First-principles data

## TiSiO₄ [Cmmm, #65]
LDA results
electron band mass: 0.78 m0

## SnC₇ [Pmm2, #25]
PBE results
mass density: 5.329 g/cm³
mean distance to the closest neighbouring atom: 1.657 Å
length of lattice vector a: 2.753 Å
b: 5.716 Å
unit-cell parameter c: 4.017 Å
average nearest-neighbor distance at the 4-coordinate C site: 1.702 Å

## Mg₂CdSn₅Se₈ [Pm, #6]
rev-vdW-DF2 results
average nearest-neighbor distance at the 4-coordinate Se site: 2.835 Å

## SeS₂ [C2, #5]
r²SCAN+rVV10 results
theoretical minimum direct band gap: 2.069 eV